DFT results

## 3C-SiC [F-43m], Ni on Si's site, 3C polytype, charge +1, spin 1/2, about C3v symmetry, nucleus: C with 4 Si at 1.88 to 1.89 Å, 4.72 Å from the atom with the most spin, mean of 3 alike
HSE06 results
¹³C hyperfine A-tensor eigenvalue closest to zero: 6.72 MHz
intermediate-magnitude principal value of the ¹³C hyperfine tensor: 6.75 MHz
A(¹³C) principal value (largest in magnitude): 14.7 MHz
part of the ¹³C hyperfine constant a_iso due to core-electron spin polarization: -2.60 MHz